DFT results

formula & case & theory & remark & Hf-177 isotropic HFCC [MHz] & ¹⁷⁷Hf anisotropic hyperfine parameter b (A∥ = a + 2b) [MHz] \\
\hline
monoclinic HfO2 & Zr-on-Hf substitution paired with a Zr-on-Hf substitution, charge -1, spin 1/2, about C1 symmetry, nucleus: Hf with 7 O at 2.05 to 2.25 Å, 5.76 Å from the atom with the most spin & DD-PBE0 on HSE06 geometries & hardly checked against measurements for such a metal; the isotropic part lacks core polarization & 13.6 & -0.35 \\